According to DFT-PBE, the (100) facet of SiHfO4 (No. 125) (film thickness 10.1 Å) (remark: doubtful: it includes the strain energy of another functional's geometry) has a surface energy of 0.6 J/m². According to vdW-DF-cx, the (100) surface of Pb2SnSe2Te (Imm2) (8.7 Å film) (remark: doubtful: it includes the strain energy of another functional's geometry) has a surface energy of 0.4 J/m². According to DFT-PBEsol, the (110) facet of palladium nickel silicide (PdNiSi2) (No. 99) (film thickness 6.8 Å) has a surface energy of 1.1 J/m². According to MACE-MPA-0 (machine-learned potential), the (100) facet of CuV2O6 (copper(II) metavanadate) (No. 2) (film thickness 6.9 Å) has a surface energy of 0.3 J/m². According to DFT-PBEsol, the (100) facet of tetragonal perovskite strontium hafnium oxide (film thickness 11.4 Å) has a surface energy of 1.3 J/m². At the DFT-PBEsol level, the (110) facet of rock-salt yttrium(III) nitride (film thickness 6.9 Å) (remark: doubtful: it includes the strain energy of another functional's geometry) shows a surface energy of 2.1 J/m². According to DFT (r2SCAN), the (11-20) facet of titanium aluminum nitride (TiAlN2) (No. 156) (film thickness 7.9 Å) (remark: doubtful: it includes the strain energy of another functional's geometry) has a surface energy of 1.8 J/m². At the r2SCAN+D3(BJ) level, the (001) surface of tetragonal LaC2 (I4/mmm) (13.1 Å film) (remark: doubtful: it includes the strain energy of another functional's geometry) shows a surface energy of 1.0 J/m².